| Compound | Space group | Case | Functional | Result |
|---|---|---|---|---|
| indium gallium aluminum phosphide (InGaAlP₃) | P3m1, no. 156 | - | PET-OMAD-S (machine-learned potential) | bulk modulus B0 74 GPa |
| strontium hafnium tin oxide (Sr₂HfSnO₆) | I4/m, no. 87 | - | HSE06 | calculated direct band gap 5.581 eV |
| Ru-Rh compound Ru₅Rh | Pmm2, no. 25 | substitutional Ag on the Rh site, 25% Ag substitution | optB88-vdW | mean density of states in a window of roughly ±0.4 eV centred on EF 0.969 states/eV per atom |
| ordered Si₀.₅Sn₀.₅O₂ | Cmmm, no. 65 | - | PBE | mean atomic volume 10.2 Å³/atom |